First-principles data

Q: What does r²SCAN give for AlTi5Sb2 (C2/c, no. 15)?
A: The cell parameter a is 11.68 Å, the unit-cell edge length b is 10.46 Å and the cell length c is 5.210 Å.

Task: estimate the HSE06 result for the SrGeSe3(001) surface (C2/m, no. 12) (18.8 Å film).
Answer: calculated band-gap energy 2.24 eV

Q: What does MS1 give for a neutral vacancy on the scandium sublattice (site 2 of 5) in AlSc5YN7 (Cm, no. 8) (28-atom cell, from the pure elements) (remark: doubtful: it includes the strain energy of another functional's geometry)?
A: The formation energy E_f is 9.60 eV.

Q: What does PBEsol give for a neutral vacancy on the iridium sublattice in IrMg2Si2 (P4/mbm, no. 127) (40-atom cell, from the pure elements)?
A: The formation energy E_f is 3.94 eV.

Q: What does PBEsol give for a neutral tin antisite on the selenium site (site 4 of 6) in a sheet of SnTiSSe3 (36-atom cell, from the pure elements)?
A: The formation energy E_f is 1.03 eV.

Q: What does HSE06 give for the SnAlBaH(11-20) surface (P3m1, no. 156) (11.4 Å film)?
A: The calculated band-gap energy is 0.80 eV.

Task: estimate the vdW-DF-C09 result for the MnZrGe(010) surface (Pnma, no. 62) (5.6 Å film).
Answer: work function 3.73 eV

Q: What does MVS give for niobium incorporated on the silicon sublattice in ditantalum silicide (I4/mcm, no. 140) (1 in 8)?
A: The mean density of states in a window of roughly ±0.4 eV centred on EF is 0.635 states/eV per atom.

Task: estimate the PBEsol result for antimony incorporated on the selenium sublattice (site 2 of 2) in BiCu2LaO2Se2 (P4mm, no. 99) (1 in 8).
Answer: calculated HOMO-LUMO gap 0.000 eV

Task: estimate the HSE06 result for the (10-10) surface of BaPd2Ga (P63/mmc) (7.6 Å film) (remark: doubtful: it includes the strain energy of another functional's geometry).
Answer: surface formation energy 0.96 J m-2

Q: What does HSE06 give for a neutral vacancy on the platinum sublattice (next to 8 Pt and 4 W) in NiPt6W (P4/mmm, no. 123) (32-atom cell, from the pure elements) (remark: doubtful: it includes the strain energy of another functional's geometry)?
A: The formation energy E_f is 1.48 eV.

Q: What does r2SCAN+D4 give for P substituting for As in β-As2Te3 (R-3m) (1 in 14) (remark: doubtful: it includes the strain energy of another functional's geometry)?
A: The substitution energy is 0.44 eV.

Q: What does WC give for the cadmium hexafluorozirconate(001) surface (Fm-3m, no. 225) (16.9 Å film) (remark: doubtful: it includes the strain energy of another functional's geometry)?
A: The surface formation energy is 0.29 J m-2.

Q: What does LDA give for a neutral vacancy on the zinc sublattice (site 1 of 3) in 6H-zinc monosulfide (36-atom cell, Zn-rich) (remark: doubtful: it includes the strain energy of another functional's geometry)?
A: The formation energy E_f is 4.31 eV.

Task: estimate the HSE06 result for a (100)-cut slab of CuIr2Nb (about 8 Å thick ({110} on the underlying tetragonal axes)).
Answer: mean density of states in a window of roughly ±0.2 eV centred on EF 0.548 states/eV per atom

Task: estimate the PBEsol result for a neutral oxygen interstitial in Cd6SeTe5 (P1, no. 1) (24-atom cell, from the pure elements).
Answer: formation energy E_f -0.20 eV